At the MACE-MPA-0 (machine-learned potential) level, ordered Ta0.25Nb0.75As0.5P0.5 (space group Cm, no. 8) (+1% (001) biaxial strain, out-of-plane dimension fixed) shows a strain energy per atom of 4.332 meV atom⁻¹ and a mean in-plane stress σ_∥ (positive = tensile) of 4.055 GPa.

According to LDA, A-type Y2O3 ((10-10) plane strained biaxially by +2%) has a strain energy per atom of 4.948 meV atom⁻¹ and a mean in-plane stress σ_∥ (positive = tensile) of 3.046 GPa.

At the MACE-MPA-0+D3(BJ) (machine-learned potential) level, HgZn3S2Se2 (space group Amm2) (+2% biaxial strain in the (010) plane, other dimensions held) shows a strain energy per atom of 7.978 meV atom⁻¹ and a mean in-plane stress σ_∥ (positive = tensile) of 2.685 GPa.

According to SevenNet-0 (machine-learned potential), Fe4N (space group Pm-3m, no. 221) (+1% strain along [001], no Poisson relaxation) has a strain energy per atom of 1.784 meV atom⁻¹ and a uniaxial tensile stress (negative in compression) of 5.655 GPa.

According to Stillinger-Weber (force field), Cd7S5Se2 (space group I-4m2, no. 119) (under +3.38% shear between [001] and [110]) has a strain energy per atom of 3.936 meV atom⁻¹ and a τ of 1.458 GPa.

At the PBE level, zincblende AlP (under uniaxial strain of +3% in the [001] direction) shows a strain energy per atom of 5.121 meV atom⁻¹ and a uniaxial tensile stress (negative in compression) of 2.735 GPa.

According to GFN1-xTB (tight binding), ordered WSe1.5S0.5 (space group Cm, no. 8) ((001) plane strained biaxially by +1.6%) has a strain energy per atom of 5.988 meV atom⁻¹ and a mean in-plane stress σ_∥ (positive = tensile) of 3.196 GPa.

According to PBE, tetragonal BaTiO3 (space group P4mm) (-1% uniaxial strain along [001]) has a strain energy per atom of 0.308 meV atom⁻¹ and a uniaxial tensile stress (negative in compression) of -0.565 GPa.

According to PBE, HCdOCl (space group P63mc) (+2.4% uniaxial strain along [11-20]) has a strain energy per atom of 1.509 meV atom⁻¹ and a uniaxial tensile stress (negative in compression) of 1.308 GPa.

At the MACE-MPA-0 (machine-learned potential) level, h-Al2Ti (under +5.4% shear between [010] and [100]) shows a strain energy per atom of 13.65 meV atom⁻¹ and a τ of 5.140 GPa.

At the PET-OMat-S (machine-learned potential) level, MgCu2SiSe4 (space group Pmn21) (-4.5% uniaxial strain along [100], other dimensions held) shows a strain energy per atom of 13.85 meV atom⁻¹ and a uniaxial tensile stress (negative in compression) of -4.476 GPa.

At the r2SCAN level, Hf3Zr2N5 (space group Immm) (+2% biaxial strain in the (100) plane) (remark: doubtful) shows a strain energy per atom of 14.73 meV atom⁻¹.

According to r2SCAN, full-Heusler AlFe2V (under uniaxial strain of -3% in the [001] direction) has a strain energy per atom of 13.77 meV atom⁻¹ and a uniaxial tensile stress (negative in compression) of -13.30 GPa.

According to WC, ordered AlTa0.5Nb0.5O4 (space group Cm, no. 8) ((001) plane strained biaxially by +0.75%) has a strain energy per atom of 1.621 meV atom⁻¹ and a mean in-plane stress σ_∥ (positive = tensile) of 2.824 GPa.

According to SevenNet-0 (machine-learned potential), MnSiO4 (space group Cmmm) (-0.5% biaxial strain in the (001) plane) has a strain energy per atom of 0.548 meV atom⁻¹ and a mean in-plane stress σ_∥ (positive = tensile) of -2.010 GPa.

According to PBE, Co3IrSi4 (space group R3, no. 146) (under +4.5% shear between [0001] and [1-100]) has a strain energy per atom of 7.103 meV atom⁻¹ and a τ of 4.412 GPa.